At the RPBE on rescaled r2SCAN geometries level, decohesion at a (0001) layer of molybdenum atoms substituting for ruthenium in hexagonal ruthenium (Ru) in P6₃/mmc (1 Mo per 4 primitive in-plane unit cells (planar density 3.95 × 10¹⁴ cm⁻²), electrically neutral cell, fracture plane between layers initially 2.13 Å apart) (remark: the same calculation in r2SCAN missed its lab check) shows a change in the relaxed work of separation per Mo atom (its segregation energy from the crystal to the new surface, negative if it embrittles) of 0.09 eV and a relative change in the relaxed work of separation (from the pure crystal's) of 1.1 %.

According to r2SCAN+rVV10 on r2SCAN geometries, decohesion at a (100) layer of molybdenum atoms substituting for titanium in cubic titanium nitride (TiN) in Fm-3m (2.79 Mo/nm² (1 per 4 in-plane primitive cells), charge-neutral cell, cleaved between planes 2.12 Å apart, Ti and N in the outermost layer of both faces) (remark: not checked against measurements) has a change in the relaxed work of separation per Mo atom (its segregation energy from the crystal to the new surface, negative if it embrittles) of -0.04 eV, a relative change in the relaxed work of separation (from the pure crystal's) of -0.5 % and a relaxed work of separation (both faces together) of 3.56 J/m².